r²SCAN with HSE06 band edges run on MgCN2 (space group P63/mmc), Mg vacancy, in the growth that favours it most (remark: further charges may be stable) finished: defect formation energy with EF halfway between the VBM and CBM = 3.43 eV
r2SCAN meta-GGA run on orthorhombic La₂Sc₂O₅ (space group Imma), (101) face, terminated by La₄O₃ over 2 O and, on the other side, terminated by 2 O over Sc₄O₃ finished: average surface formation energy = 1.10 J/m², mean direction-averaged surface stress (tensile positive) = 0.7 N/m
HSE06 hybrid DFT run on cubic Ru₂HfSi (space group Fm3̄m), (111) face, terminated by a half-occupied layer of Ru over Hf, from the bulk band edges finished: IP = 3.4 eV
r2SCAN meta-GGA run on orthorhombic Sc₅As₄Te (space group Immm), neutral V_Te, Te-rich finished: unrelaxed E_form = 3.36 eV, change in net magnetisation = 0.0 μB
HSE06 hybrid DFT run on tetragonal CrTaF₆ (space group I4/mmm), (112) face, terminated by a half-occupied layer of F over F, from the bulk band edges finished: IP = 4.7 eV
HSE06 hybrid DFT run on bixbyite Sc₂O₃, argon hopping between interstitial positions, q=0 finished: migration barrier in all three dimensions = 2.58 eV
r²SCAN with HSE06 band edges run on orthorhombic ZnSnP₁₄ (space group Pnma), Ge_P, site 8d at 0.02 0.58 0.85 (remark: further charges may be stable) finished: number of unpaired electrons in the 0 charge state = 1, number of unpaired electrons in the -1 charge state = 0.00
r2SCAN meta-GGA run on monoclinic CoFe₂Se₄ (space group C2/m), (201̄) face, terminated by Se over Se and Fe finished: vacuum work function = 5.1 eV
r²SCAN with HSE06 band edges run on orthorhombic Cu₈SiSe₆, Cu_Si (remark: further charges may be stable; By its imaginary polar vibration the perfect crystal would distort at 0 K, and these numbers are for the undistorted form) finished: emission bandwidth at 300 K for hole capture by a center of charge -2 = 0.21 eV
r2SCAN meta-GGA run on AgGe2As3 (space group Cc), (001) surface, ending in 3 As over AgGe2 finished: vacuum work function = 5.4 eV
DD-RSH-CAM run on orthorhombic Y₃AlO₆ (space group Cmc2₁), V_O, site 8b at 0.16 0.02 0.27 (remark: further charges may be stable) finished: transition level ε(−2/−1) measured from the VBM = 7.05 eV, transition level ε(−2/−1) measured down from the CBM = 0.46 eV
r²SCAN with HSE06 band edges run on monoclinic Ba₂Ti₄O₉F₂ (space group C2/m), N_O, site 4i at 0.35 0 0.44 finished: transition level ε(0/+1) measured from the VBM = 0.71 eV, donor ionization energy (0/+1) = 3.40 eV, acceptor ionization energy (−1/0) = 1.96 eV, transition level ε(−1/0) measured down from the CBM = 2.16 eV